DFT (r2SCAN) run on CuSbTe (No. 62) finished: a-axis lattice constant = 12.92 Å, b = 4.337 Å, lattice parameter c = 6.083 Å
DFT (r2SCAN) run on rutile-type O2Ru, phosphorus incorporated on the ruthenium sublattice, 1 of 8 replaced finished: D(E) averaged from about 0.4 eV below to about 0.4 eV above EF = 0.584 states/eV per atom
DFT (PBEsol) run on B2F2O3Pb (No. 157), free-standing 2D crystal, 1L (remark: doubtful) finished: ionization potential (IP) = 10.78 eV
DFT (PBEsol) run on AgInMgSe3 (No. 8) finished: mean atomic volume = 26.9 Å³/atom